- tetragonal BrClTi (space group P4/nmm), (100) slab, 6.9 Å slab: DFT-PBE surface energy 0.18 J/m²
- ilmenite-type CdO3Ti, (10-11) slab, 17.4 Å slab: DFT-PBEsol surface energy 1.08 J/m²
- monoclinic InGaO3 (space group C2/m), (001) surface, 5.9 Å film: DFT-PBE (remark: doubtful: it includes the strain energy of another functional's geometry) surface energy 1.04 J/m²
- trigonal Al3As2P (space group P3m1), (11-20) slab, 8.0 Å slab: PBE+D3 (remark: doubtful: it includes the strain energy of another functional's geometry) surface energy 0.92 J/m²
- cuprite-type Ag2O, (111) slab, 8.3 Å slab: DFT-r2SCAN surface energy 0.66 J/m²
- trigonal MoNbW (space group P3m1), (11-20) slab, 4.5 Å slab: DFT-PBEsol surface energy 3.02 J/m²
- α-Ge2Mo, (001) slab, 17.1 Å slab: rev-vdW-DF2 (remark: doubtful: it includes the strain energy of another functional's geometry) surface energy 2.41 J/m²
- monoclinic GeN2OSi (space group P2_1), (100) slab, 19.2 Å slab: DFT (LDA) (remark: doubtful: it includes the strain energy of another functional's geometry) surface energy 1.84 J/m²